rev-vdW-DF2 run on reaction Mo(CH3NCH2)* → Mo* + CH3NCH2* on Mo/Si-terminated tetragonal MoSi2(110) (remark: this method puts whole depositions too far uphill) finished: ΔE_r (each adsorbed species calculated separately) = -0.02 eV
optB88-vdW//rev-vdW-DF2 run on AlClI* dissociating to AlI* + Cl* on Al/Cu-terminated θ-CuAl2(101) (remark: this method puts whole depositions too far uphill) finished: ΔE_r (each adsorbed species calculated separately) = 0.05 eV
RPBE//r2SCAN+rVV10 run on Ru(10-10) with 1.1 Cl per nm² on its terrace, etch step *RuO2 + *Cl → RuO2Cl(g) (the Ru is an adatom, and takes Cl from the terrace), 0.92 nm² cell (remark: not checked against measurements; its electronic state is in doubt; r2SCAN+rVV10's magnetism here may be an artefact) finished: ΔE_rxn before desorption of the products = 0.52 eV
optB88-vdW//rev-vdW-DF2 run on the reaction AlH(CH3)2Cl* → Al(CH3)2Cl* + H* on Al-terminated NiAl(100) (remark: this method puts whole depositions too far uphill; a bond is so stretched that an adsorbate may be little more than its pieces) finished: ΔE_r (each adsorbed species calculated separately) = -0.11 eV
r2SCAN+rVV10//rev-vdW-DF2 run on *SiCl2 → *SiCl + *Cl over Rh(100) (remark: not checked against measurements) finished: ΔE_r (each adsorbed species calculated separately) = -1.54 eV
RPBE//r2SCAN+rVV10 run on a-Si3N4 surface model with 4.3 NH2 sites and 4.3 NH sites per nm², etch step (*N)2(*NH)SiF + HF(g) + HF(g) → (*N)2SiF2 + *NH2 + HF(g) (HF breaking the Si-N back bond (to *NH), with a second HF as the proton's relay), central Si with r(Si–F) = 1.61 Å and r(Si–N) = 1.70, 1.78, 1.82 Å before reaction, scissile bond 1.70 Å, A_cell = 1.16 nm² (remark: not checked against measurements; its edge-sharing tetrahedra may be unusually reactive; one patch of a glass that a learned potential made; one site of one small amorphous model; the path runs on past a lower adduct; the surface is metastable, as it has a lower form) finished: ΣE(isolated products) − ΣE(isolated reactants) = 1.71 eV, relative energy of the adsorbed product state (separated reactants = 0) = 1.39 eV, energy required to desorb the volatile reaction product = 0.32 eV
RPBE//r2SCAN+rVV10 run on SiO2 (amorphous, OH coverage 4.1 nm⁻²), reaction O-H* + O-Mg(EtCp)* → (O)2Mg* + EtCpH (later ligand exchange; following O-H* + Mg(EtCp)2 → O-Mg(EtCp)* + EtCpH; the grafted Mg is bonded to one O and one OH of the surface), simulation box cross-sectional area: 1.45 nm2 (remark: not checked against measurements; one patch of a glass that a learned potential made) finished: energy of reaction including desorption of the gaseous product = 0.98 eV, ΔE_rxn,sep at the best site found = 0.79 eV, energy change to the adsorbed products, before desorption = 0.32 eV, energy cost of releasing the product molecule from the surface into the gas phase = 0.66 eV
r2SCAN+rVV10 run on (001) surface of monoclinic HfO2, hydroxylated with 7.6 bridging OH per nm², reaction O-H* + O-GaMe2* → (O)2GaMe* + CH4 (later ligand exchange; following O-H* + GaMe3 → O-GaMe2* + CH4; the grafted Ga is bonded to two O of the surface), simulation box cross-sectional area: 1.06 nm2 (remark: not checked against measurements) finished: ΔE_rxn,sep at the best site found = -0.32 eV
HSE06-D3(BJ)//r2SCAN+rVV10 run on otherwise clean GaAs(110), reaction Al(CH3)2* → AlCH3* + CH3* (decomposition of an adsorbed fragment; the group's CH3 moves to a surface Ga atom that is bonded to its site, and its Al atom bonds to a surface As atom that is two bonds from its site) at two bonded surface atoms (Ga-CH3 and As-Al(CH3)2), 1.35 nm² cell (remark: not checked against measurements; the initial surface has a lower form; the surface rearranged as it relaxed) finished: reaction energy, E(products) − E(reactants) = 0.20 eV, reaction energy to the product, at the best site found = 0.15 eV
RPBE//r2SCAN+rVV10 run on H-covered Si0.5Ge0.5(100) surface (2×1, 1 H on each dimer atom), etch step (*Ge)(*Si)(*SiH)GeH + H(g) → (*Ge)(*SiH)GeH2 + *Si• (H• breaking the Ge-Si back bond, from the Ge side), at a site with one Ge that starts bonded to H at 1.54, Si at 2.40, Si at 2.46 and Ge at 2.44 Å, whose 2.40 Å bond breaks, 1.22 nm² cell (remark: not checked against measurements; one random arrangement of the alloy) finished: reaction energy ΔE_r (product relative to isolated reactants) = -0.81 eV
r2SCAN+rVV10//rev-vdW-DF2 run on the reaction Si2Cl6* → 2 SiCl3* on Ni-terminated δ-Ni2Si(100) (axes b < a < c) precovered with 13.4 Si per nm², 1.05 nm² cell (remark: not checked against measurements; the surface itself rearranges) finished: ΔE_r (each adsorbed species calculated separately) = -2.18 eV
rev-vdW-DF2 on r2SCAN+rVV10 geometries run on amorphous SiBCN with 8% H (modelled as Si28B24N54C8H10), reaction B-N + CH3OH → B-OCH3 + H-N of one molecule with one B-N bond, at one 1.51 Å bond picked as typical, with the attacked B bonded to 2 N and 1 C, and the leaving N to 1 B and 2 Si at angles of 124° and 140° to the bond (remark: the same calculation in r2SCAN+rVV10 missed its lab check on reaction energies; the glass is a bond-switching model; this glass's gap and easiest reactions may be those of defects; the attacked bond doesn't fully break) finished: reaction energy ΔE referenced to the isolated molecule and the bare glass, negative if favorable = 0.19 eV
rev-vdW-DF2 run on reaction Hf(CH3)Cp2* → HfCp2* + CH3* on Si-terminated HfSi(210) (axes b < c < a) (remark: this method puts whole depositions too far uphill) finished: ΔE_r (each adsorbed species calculated separately) = 0.72 eV
rev-vdW-DF2 run on SiBrCl2(ads) → SiCl2(ads) + Br(ads) on clean Si-terminated ZrSi2(021), axes c < a < b (remark: not checked against measurements) finished: ΔE_r (each adsorbed species calculated separately) = -0.78 eV
r2SCAN+rVV10 run on otherwise clean GaN(10-10) surface, reaction CH3* + H* → CH4(g) (recombinative desorption) at two bonded surface atoms (B-CH3 and N-H), slab model with a 1.32 nm² lateral cell (remark: not checked against measurements) finished: overall reaction energy, products separated = 0.53 eV, energy of reaction to the adsorbed products (desorption not included) = 0.25 eV, E_des (product) = 0.28 eV
RPBE//rev-vdW-DF2 run on reaction Ni(CH3N(CH3)CH2C(CH3)O)(dmap)* → Ni(dmap)* + CH3N(CH3)CH2C(CH3)O* on Al-terminated Ni2Al3(10-11), dmap: 1-dimethylamino-2-propoxide (remark: this method puts whole depositions too far uphill; a bond is so stretched that an adsorbate may be little more than its pieces) finished: ΔE_r (each adsorbed species calculated separately) = -1.60 eV
optB88-vdW//rev-vdW-DF2 run on reaction Si2H6* → 2 SiH3* on Co/Si-terminated CoSi(100) precovered with 13.7 Si per nm², slab area 1.17 × 10⁻¹⁴ cm² per cell (remark: not checked against measurements) finished: ΔE_r (each adsorbed species calculated separately) = -1.29 eV
RPBE//rev-vdW-DF2 run on SiHN(CH3)2(a) → SiN(CH3)2(a) + H(a) on Ti5Si3(0001)-Si/Ti (remark: not checked against measurements; the program warned about an electronic state) finished: ΔE_r (each adsorbed species calculated separately) = -0.56 eV
rev-vdW-DF2 run on reaction MoH2Cp2* → MoH2(cyclo[CCHCHCHCH])(Cp)* + H* on Mo(111) (remark: this method puts whole depositions too far uphill; an adsorbate's ring lies on the surface, and has nearly left its metal) finished: ΔE_r (each adsorbed species calculated separately) = -0.31 eV
rev-vdW-DF2 on r2SCAN+rVV10 geometries run on B/P co-doped amorphous silica (3 B and 2 P per 14 Si, Si28B6P4O75 supercell), reaction P-O + HBr → P-Br + H-O of one molecule with one P-O bond, for one 1.56 Å bond taken as typical, with O (linking 1 P and 1 Si at 138°) displaced from the attacked P (4-fold coordinated by O) (remark: the same calculation in r2SCAN+rVV10 missed its lab check on reaction energies; the glass is a bond-switching model) finished: reaction energy ΔE referenced to the isolated molecule and the bare glass, negative if favorable = 0.77 eV
RPBE//rev-vdW-DF2 run on surface reaction CH2NH_ads → CH2_ads + NH_ads at the Al/Ru-terminated (110) surface of RuAl (remark: not checked against measurements) finished: ΔE_r (each adsorbed species calculated separately) = -0.34 eV
r2SCAN+rVV10//rev-vdW-DF2 run on dissociation of adsorbed CH3NH2 into CH3NH* and H* on Si-terminated Mo5Si3(110) (remark: not checked against measurements) finished: ΔE_r (each adsorbed species calculated separately) = -0.92 eV
RPBE//rev-vdW-DF2 run on H loss from SiH2I2* to give SiHI2* and H* on the Si-terminated (110) facet of Mo3Si already carrying 7.4 Br adatoms per nm², slab area 1.35 × 10⁻¹⁴ cm² per cell (remark: not checked against measurements; the layer rearranges into a higher form than its reference, and a lower one may exist; an adsorbed state may be short-lived) finished: ΔE_r (each adsorbed species calculated separately) = 1.82 eV
ωB97M-V//r2SCAN+rVV10 run on clean (110) surface of InP, etch step (*P)2(*PH)InCl → the surface without it + InCl(g) (InCl leaving; once the site has reacted with 1 HCl), periodic surface cell, 1.47 nm² in area (remark: not checked against measurements) finished: ΔE_rxn including desorption of the products = 3.08 eV